First-principles data

According to r²SCAN, La3 N6 Ta1 Y2 [C2/m] has an elastic constant (C11) of 294 GPa, an elastic constant (C12) of 86.9 GPa, an elastic constant (C13) of 108 GPa, an elastic constant (C22) of 292 GPa, an elastic constant (C23) of 106 GPa and an elastic constant (C33) of 333 GPa.
At the r2SCAN+rVV10 level, Bi3 In5 [Cmmm] shows an electrons per atom (filled shells, In 5s) of 1.4, a band centre from the Fermi level (filled shells, In 5s) of -4.45 eV, an electrons per atom (filled shells, In 5p) of 1.6, a band centre from the Fermi level (filled shells, In 5p) of -3.59 eV, an electrons per atom (filled shells, Bi 6s) of 1.8 and a band centre from the Fermi level (filled shells, Bi 6s) of -10.72 eV.